Calculated properties

We ran a mean-field microkinetic model on RPBE//rev-vdW-DF2 (worse than guessing on published processes) on ABC-type thermal ALD of Pt on Pt(111) (A = Pt(CH<sub>2</sub>CHCH<sub>2</sub>)<sub>2</sub>, B = O<sub>2</sub>, C = NH<sub>3</sub>) (doses: 10 Pa for 2 s then 100 Pa for 10 s then 100 Pa for 10 s, with 5 s purges) (remark: this model missed its lab check; the precursor already loosens a ligand as it lands; the model has no sink for the precursor's carbon, so any that stays limits growth; no growth of Pt, with solid C favoured; that may be false, as this functional puts deposition too far uphill) and found that its net Pt growth per cycle (100 °C) is 0.00 atoms/nm².